{"compound": "O-vacancy defect near the interface of an amorphous Al2O3 film on amorphous InGa3Zn2O8", "system": "3.0 Å into the amorphous Al2O3 from interface 1, at a site bonded to 3 Al, Fermi level at the VBM of amorphous InGa3Zn2O8, against O2 molecules", "method": "HISS", "remark": "one site in one model; a nearby site is lower; a lower state of another sort isn't counted; a lower structure may be missing; not checked against measurements", "E_f (q = +2) [eV]": -0.84}